First-principles data

formula	symmetry	case	method	DOS near EF (about ±0.4 eV) [states/eV per atom]
Pd3P	Pnma, orthorhombic	-0.8% uniaxial strain along [010]	AM05	0.382